formula  symmetry  system  functional  remark  result
CaF2-type Al$_2$Pt  -  Li$_{Pt}$, 1 in 16  PBEsol  doubtful  substitutional energy 3.28 eV
Mn2FeB2  P4/mbm  (101) surface, 9.0 Å film  r2SCAN  doubtful  vacuum work function 4.21 eV
Rh$_2$YLaGe$_4$  C2/m  Pb$_{Ge}$ (site 2 of 3), 1 in 16  HSE06  -  near-Fermi-level density of states (DOS, window half-width ≈ 0.4 eV) 0.294 states/eV per atom
Zr$_3$Hf$_3$S$_2$Se$_{10}$  Cm  -  GLLB-SC  -  calculated VBM–CBM gap 1.25 eV
AlZn$_7$  I4/mmm  (100) facet, 9.7 Å film  PBEsol  -  near-Fermi-level density of states (DOS, window half-width ≈ 0.2 eV) 0.349 states/eV per atom
Y4N2STe2  C2/m  neutral Te vacancy, 27-atom cell  r2SCAN+D3(BJ)-ATM  doubtful: the moment doesn't fit the electron count, so bands are partly filled on this k-mesh  net spin magnetic moment per cell 0.667 μ_B; largest atomic spin magnetic moment 0.032 μ_B
Ni$_2$PtCo$_4$  R3m  -  MACE-MPA-0 (machine-learned potential)  -  formation enthalpy 0.05 eV atom⁻¹
Al$_2$Ti  P6$_3$/mmc  (10$\bar{1}$0) facet, 8.8 Å film  r2SCAN  -  γ$_{surf}$ 1.65 J/m²
Ni$_8$Co$_4$Mn  C2/m  (100) facet, 11.7 Å film  PBEsol  -  γ$_{surf}$ 2.95 J/m²
Au$_2$Ca$_4$Sr  P2$_1$/m  (001) facet, 8.1 Å film  HSE06  doubtful: it includes the strain energy of another functional's geometry  γ$_{surf}$ 0.51 J/m²
ZnAuPdMg  -  thin (110)-oriented layer, about 13 Å thick, with Pt for the outermost Au  r2SCAN  -  vacuum work function 4.32 eV
InHS  P$\bar{1}$  neutral v$_{H}$, 24-atom cell  rVV10  -  mean outward relaxation of the nearest neighbours around the defect -0.329 angstrom; greatest distance moved by any host atom 0.329 angstrom
CuAl2-type NiTa$_2$  -  Ge$_{Ni}$, 1 in 8  PBEsol  -  near-Fermi-level density of states (DOS, window half-width ≈ 0.4 eV) 0.871 states/eV per atom
InTi$_8$  I4/mmm  (001) facet, 5.9 Å film  PET-MAD-S 1.6 (machine-learned potential)  -  γ$_{surf}$ 1.93 J/m²
TaNbW2Se8  P3m1  V substituting for W (site 2 of 2), 1 in 8  r2SCAN+rVV10  -  substitutional energy -0.42 eV
Sn$_2$AuSb  R$\bar{3}$m  (10$\bar{1}$0) facet, 7.3 Å film  HSE06  doubtful  near-Fermi-level density of states (DOS, window half-width ≈ 0.2 eV) 0.260 states/eV per atom
Al$_2$GaInSb$_4$  P$\bar{4}$2m  Ge$_{In}$, 1 in 6  r2SCAN+SOC  doubtful: it includes the strain energy of another functional's geometry  substitutional energy 0.57 eV
MgPd5Ga2  I4/mmm  -  r2SCAN  -  near-Fermi-level density of states (DOS, window half-width ≈ 0.4 eV) 0.253 states/eV per atom
Mg$_3$SSe$_2$  Cc  -  MACE-MPA-0 (machine-learned potential)  -  V/N 25.9 Å^3/atom
SnAlCuSe$_4$  Imma  neutral v$_{Se}$ (next to 2 Al, 1 Cu and 1 Sn), 28-atom cell, from the pure elements  PBEsol  -  E$_f$ 1.74 eV
Ni$_2$Co$_2$Ru$_3$  Cm  (010) facet, 6.4 Å film  r2SCAN  -  near-Fermi-level density of states (DOS, window half-width ≈ 0.2 eV) 1.257 states/eV per atom; spin polarisation near the Fermi level -14.85 %; largest atomic spin magnetic moment 2.030 μ_B
TaNb5AsP5  P1  neutral P interstitial, 48-atom cell, from the pure elements  r2SCAN  doubtful  E$_f$ 3.24 eV
Ga$_2$CuLaMg  I$\bar{4}$m2  (100) facet, 4.3 Å film  PBEsol  -  near-Fermi-level density of states (DOS, window half-width ≈ 0.2 eV) 0.905 states/eV per atom
CrKO$_2$  C2/m  -  r2SCAN  -  lattice parameter along the a axis 5.258 angstrom; b 3.060 angstrom; c-axis length 6.226 angstrom